## adsorbate-free Mo (110) facet, C atom (bonded to 3 H and F) of intact adsorbed CH3F, coverage 0.89 per nm²
r2SCAN+rVV10 results
C-H bond distance: 1.09 Å
C-F bond distance: 1.42 Å
vertical distance above the highest heavy atom of the adsorbate-free surface: 3.4 Å

## bare AlN(10-10), C atom (bonded to H and 2 C; C-C 1.39 to 1.40 Å) of adsorbed HfCp(NMe2)3 (with a ligand detached from its metal), coverage 0.59 per nm²
r2SCAN+rVV10 results
remark: partly dissociated, with a bond stretched by over 18%; at best metastable, as a reacted form is lower
C-H bond distance: 1.08 Å
vertical distance above the highest heavy atom of the adsorbate-free surface: 3.5 Å